Computed values

Compound  System  Method  Remark  Result
clean (100) surface of TiN  reaction [C3H7Cl2Si]* + MoCl5 → Cl* + [C3H7Cl2Si]MoCl4* at a full inhibitor layer of trichloro(propyl)silane (bound by Si(nPr)Cl3 → SiC3H7Cl2* + Cl*; 1.7 per nm²), 1.78 nm² of surface per supercell  optB88-vdW//r²SCAN+rVV10  not checked against measurements; in the adsorbed product the ligand only bridges to the surface  reaction energy (from the separated reactants to the adsorbed products) -2.67 eV
distorted cubic TaN(100), bare  reaction RuCpEt(CO)2 → C9H9O2Ru* + H* (by C-H scission, with the H going to the surface's N; RuCpEt(CO)2 = dicarbonyl(cyclopentadienyl)(ethyl)ruthenium), 1.54 nm² of surface per supercell  optB88-vdW//r²SCAN+rVV10  not checked against measurements; a structure isn't fully relaxed; its electronic state is in doubt; the ideal slab's distortion is peculiar to this cell  reaction energy (from the separated reactants to the adsorbed products, with the surface annealed) -1.91 eV
bare Mo(110)  reaction AlCl3 → AlCl* + Cl* + Cl* at a full inhibitor layer of (dimethylamino)trimethylsilane (bound by SiMe3(NMe2) → SiC5H14N* + ½ H2; 2.0 per nm²), less one molecule per cell,, 1.54 nm² cell  r²SCAN+rVV10  not checked against measurements  reaction energy (from the separated reactants to the adsorbed products) -3.63 eV
bare W(110)  reaction Ru(EtCp)2 → C14H17Ru* + H* (by C-H scission; Ru(EtCp)2 = bis(ethylcyclopentadienyl)ruthenium) at a full inhibitor layer of aniline (bound by aniline → C6H6N* + ½ H2; 2.7 per nm²), less one molecule per cell,, 1.48 nm² cell  optB88-vdW//r²SCAN+rVV10  not checked against measurements; a spectator ligand has slipped on or left its metal  reaction energy (from the separated reactants to the adsorbed products) -1.06 eV
amorphous HfO2 with 6.7 OH/nm²  reaction HfCl4 → HfCl3* + Cl* at a full inhibitor layer of benzoic acid (bound by PhCOOH + OH* → C7H5O2* + H2O; 5.0 per nm²), less one molecule per cell,, 1.19 nm² of surface per supercell  optB88-vdW//r²SCAN+rVV10  not checked against measurements; one patch of a glass that a learned potential made  reaction energy (from the separated reactants to the adsorbed products) -0.59 eV
α-cristobalite SiO2(101) surface with a single-silanol density of 4.9 nm⁻²  reaction O-H* + Ru(tmm)(CO)3 → O-Ru(CO)3(tmm·H)* (Ru(tmm)(CO)3 = tricarbonyl(trimethylenemethane)ruthenium) at a full inhibitor layer of (dimethylamino)trimethylsilane (bound by SiMe3(NMe2) + H* → SiC3H9* + C2H7N; 2.5 per nm²), 1.63 nm² of surface per supercell  r²SCAN+rVV10  not checked against measurements  reaction energy (from the separated reactants to the adsorbed products) 0.80 eV
bare Ru(0001)  reaction imidazole → C3H3N2* + H* (by C-H scission), 1.01 nm² cell  rev-vdW-DF2//r²SCAN+rVV10  not checked against measurements  reaction energy (from the separated reactants to the adsorbed products) -2.02 eV
w-CoO(0001) with a bridging OH density of 5.7 × 10¹⁴ cm⁻² (Co native oxide model)  reaction C4H12NSi* + H2 → C4H13NSi + H* at a full inhibitor layer of bis(dimethylamino)dimethylsilane (bound by SiMe2(NMe2)2 + H* → SiC4H12N* + C2H7N; 2.8 per nm²), 1.40 nm² of surface per supercell  optB88-vdW//r²SCAN+rVV10  r2SCAN+rVV10 missed its lab check on layers' densities and losses; this method nearly closes the oxide's gap  reaction energy (from the separated reactants to the adsorbed products) 1.00 eV; reaction energy (from the separated reactants to the separated products) 1.96 eV; desorption energy of the gaseous product 0.96 eV
β-Si3N4(0001) with 6.0 Cl and 6.0 NH per nm²  reaction HfCl4 → HfCl4 (which only trades Cl with the surface, and is left with no bond to it), 1.50 nm² cell  r²SCAN+rVV10  not checked against measurements; a product has no bond to the surface, and might desorb  reaction energy (from the separated reactants to the adsorbed products) -0.32 eV
Si(100)-(2×1), with one H on each dimer atom, carrying the product of Si-H* + Ru(C6H6)(chd) → Si-Ru(C6H6)(chd·H)*  reaction Ru(C6H6)(chd·H)* + H2 → RuH(C6H6)* + chd·H2, 1.18 nm² of surface per supercell  rev-vdW-DF2//r²SCAN+rVV10  not checked against measurements; the gaseous product is hardly bound there  reaction energy (from the separated reactants to the adsorbed products) 0.39 eV
clean germanium (100) surface with p(2×2) ordering of buckled dimers  reaction PH2(tBu) → PH2* + tBu* (PH2(tBu) = (tert-butyl)phosphine), 1.28 nm² of surface per supercell  rev-vdW-DF2//r²SCAN+rVV10  not checked against measurements  reaction energy (from the separated reactants to the adsorbed products) -1.33 eV
bare Cu(111)  reaction [C5H7O2]* + HfCp2Me2 → Me* + [C5H7O2]Hf(C5H5)2Me* (HfCp2Me2 = bis(cyclopentadienyl)dimethylhafnium) at a full inhibitor layer of acetylacetone (enol) (bound by Hacac → C5H7O2* + ½ H2; 2.7 per nm²), 1.48 nm² cell  r²SCAN+rVV10  not checked against measurements  reaction energy (from the separated reactants to the adsorbed products) -1.14 eV